DFT results

Compound  System  Theory  Remark  Result
reaction Al(EtCp)(CH3)* → Al(CH3)* + (EtCp)* on Al/Ni-terminated NiAl(110)  -  r²SCAN+rVV10//rev-vdW-DF2  the same calculation in rev-vdW-DF2 missed its lab check  activation energy (Ea) relative to the adsorbed reactant state 0.28 eV
acetylacetonate transfer from adsorbed Al(acac) to the Ir(111) surface to leave a bare Al adatom  acac: acetylacetonate  RPBE//rev-vdW-DF2  DFT didn't follow the whole path  activation energy (Ea) relative to the adsorbed reactant state 2.94 eV
dissociation of adsorbed CH3CH2CH2CH3 into adsorbed CH3CH2CH2CH2 and H on the N/Ti-terminated TiN(100) surface  -  rev-vdW-DF2  this method missed its lab check  activation energy (Ea) relative to the adsorbed reactant state 1.49 eV; ETS relative to the gas-phase reactant 1.07 eV
reaction TaCp(CO)4* → Ta(CO)4* + (Cp)* on Al-terminated Al3Ta(110)  -  RPBE//rev-vdW-DF2  the reactant is unbound in this method, so this means little  activation energy (Ea) relative to the adsorbed reactant state 0.57 eV
reaction cyclo[CH(SiH2)CHCHCHCH]* → cyclo[CH(SiH)CHCHCHCH]* + H* on Si-terminated hexagonal MoSi2(10-11)  -  r²SCAN+rVV10//rev-vdW-DF2  the same calculation in rev-vdW-DF2 missed its lab check  activation energy (Ea) relative to the adsorbed reactant state 0.04 eV
*MoOCl2 → *MoOCl + *Cl over Mo(111)  -  r²SCAN+rVV10//rev-vdW-DF2  the same calculation in rev-vdW-DF2 missed its lab check  activation energy (Ea) relative to the adsorbed reactant state 0.32 eV
reaction CHC* → CH* + C* on Ru(0001) precovered with 3.9 CN per nm²  1.02 nm² cell  rev-vdW-DF2  this method missed its lab check on clean surfaces' barriers  activation energy (Ea) relative to the adsorbed reactant state 1.06 eV; reverse barrier referenced to the products adsorbed separately 1.17 eV; change in apparent activation energy relative to the clean surface, both measured from the gas phase 0.58 eV
the reaction cyclo[CCH2CH2CHCHCH2CHCH]* → cyclo[CCCH2CH2CHCHCH2CH]* + H* on Rh(211)  -  RPBE//rev-vdW-DF2  -  activation energy (Ea) relative to the adsorbed reactant state 0.88 eV
dissociation of adsorbed Al(CH3)ClF into adsorbed Al(CH3)F and Cl on the Al/Ir-terminated IrAl(110) surface  -  optB88-vdW//rev-vdW-DF2  the same calculation in rev-vdW-DF2 missed its lab check  activation energy (Ea) relative to the adsorbed reactant state 0.36 eV; ETS relative to the gas-phase reactant -1.73 eV
CH2NH* → CH2* + NH* on Si-terminated C54-TiSi2(111)  -  RPBE//rev-vdW-DF2  -  activation energy (Ea) relative to the adsorbed reactant state 1.25 eV; ETS relative to the gas-phase reactant 0.27 eV
dissociation of adsorbed N(CH3)2 into adsorbed CH3NCH2 and H on the Al/Co-terminated CoAl(110) surface  -  rev-vdW-DF2  this method missed its lab check  activation energy (Ea) relative to the adsorbed reactant state 0.30 eV
reaction (Cp)* → cyclo[CCHCHCHCH]* + H* on Si-terminated CoSi2(111) precovered with 2.0 Co(Cp) per nm²  1.49 nm² cell  rev-vdW-DF2  this method missed its lab check on clean surfaces' barriers  activation energy (Ea) relative to the adsorbed reactant state 0.47 eV; reverse barrier referenced to the products adsorbed separately 0.71 eV
the reaction Ta(NH2)Cp(CO)* → TaCp(NH)(CO)* + H* on N-terminated ε-TaN(10-11)  -  r²SCAN+rVV10//rev-vdW-DF2  the same calculation in rev-vdW-DF2 missed its lab check  activation energy (Ea) relative to the adsorbed reactant state 1.15 eV
the reaction Al(CH3CH(CH3)O)Cl* → AlCl* + CH3CH(CH3)O* on Al-terminated γ-TiAl(110)  -  rev-vdW-DF2  this method missed its lab check  activation energy (Ea) relative to the adsorbed reactant state 0.61 eV
the reaction H2* → 2 H* on Al-terminated θ-CuAl2(001)  -  rev-vdW-DF2  this method missed its lab check  activation energy (Ea) relative to the adsorbed reactant state 0.63 eV; ETS relative to the gas-phase reactant 0.58 eV
MoO(NH3)Cl4* → MoO(NH3)Cl3* + Cl* on the Mo/N-terminated β-Mo2N(001) surface  -  RPBE//rev-vdW-DF2  -  activation energy (Ea) relative to the adsorbed reactant state 1.13 eV
reaction ScCl* → Sc* + Cl* on Al/Sc-terminated Al3Sc(111) precovered with 12.1 N per nm²  1.16 nm² cell  RPBE//rev-vdW-DF2  the surface itself rearranges; the layer has a lower arrangement that the search missed; the barrier may be too high, as the path starts above the reactants' lowest state; the layer rearranges into a higher form than its reference, and a lower one may exist; may include a further rebuilding of the surface  activation energy (Ea) relative to the adsorbed reactant state 1.70 eV
dissociation of adsorbed SiH3 into adsorbed SiH2 and H on the Ni/Si-terminated NiSi(111) surface  -  optB88-vdW//rev-vdW-DF2  the same calculation in rev-vdW-DF2 missed its lab check  activation energy (Ea) relative to the adsorbed reactant state 0.54 eV
reaction Al(CH3CH(CH2)CH3)2* → Al(CH3CH(CH2)CH3)* + CH3CH(CH2)CH3* on Al-terminated RuAl(100)  -  RPBE//rev-vdW-DF2  -  activation energy (Ea) relative to the adsorbed reactant state 0.57 eV
elementary step Si3H8* → SiH3SiHSiH3* + H* on the Ru/Si-terminated (110) surface of RuSi in the CsCl structure type  -  optB88-vdW//rev-vdW-DF2  the same calculation in rev-vdW-DF2 missed its lab check; an adsorbate has partly split; the surface itself rearranges; it probably has a faster way to split  activation energy (Ea) relative to the adsorbed reactant state 0.60 eV
dissociation of adsorbed RhI3 into adsorbed RhI2 and I on the Al/Rh-terminated RhAl(110) surface  -  RPBE//rev-vdW-DF2  -  activation energy (Ea) relative to the adsorbed reactant state 0.07 eV; ETS relative to the gas-phase reactant -4.30 eV
the reaction Rh(CH2CHCH2)(CO)2* → Rh(CO)2* + CH2CHCH2* on Si-terminated MnP-type RhSi(011) (axes b < a < c)  -  rev-vdW-DF2  this method missed its lab check  activation energy (Ea) relative to the adsorbed reactant state 0.15 eV; ETS relative to the gas-phase reactant -2.68 eV